Calculated properties

LaYIn4 (space group Amm2) was studied in r2SCAN, where its mass density equals 6.98 g/cm³, its energy above the convex hull of competing phases equals 55 meV/atom, its energy of cohesion equals 3.52 eV per atom and its density of states at the Fermi level equals 0.47 per eV per atom.
δ-YH2 (space group Fm-3m) was studied in r2SCAN, where its mass density equals 4.29 g/cm³, its energy above the convex hull of competing phases equals -27 meV/atom, its energy of cohesion equals 3.73 eV per atom and its density of states at the Fermi level equals 0.22 per eV per atom. In experiments on it, the density is 4.41 g/cm³.
Within r2SCAN+U+rVV10, MnSnVO6 (space group Pbcn) is found to have a mass density of 5.78 g/cm³ and an energy above the convex hull of competing phases of 41 meV/atom.
trigonal Os3TiSc2Bi3Rb2O18 (space group P3) was studied in HSE06, where its mass density equals 7.69 g/cm³.